Simulation summary

We ran DFT-HSE06 on Si_Al near the a-Al2O3/a-SiO2 interface (1.7 Å from interface 2 in a-Al2O3, coordinated by 4 O) (remark: one site in one model; a metastable level; the glass itself may hold the carrier; includes a wider rearrangement of the stack; not converged with the cell's size; this method missed its lab check) and found that its (+1/0) charge transition level above the VBM of amorphous Al2O3 is 5.22 eV, its (+1/0) charge transition level below the CBM of amorphous Al2O3 is 0.22 eV, its (+1/0) charge transition level above the VBM of amorphous SiO2 is 5.70 eV and its (+1/0) charge transition level below the CBM of amorphous SiO2 is 1.77 eV.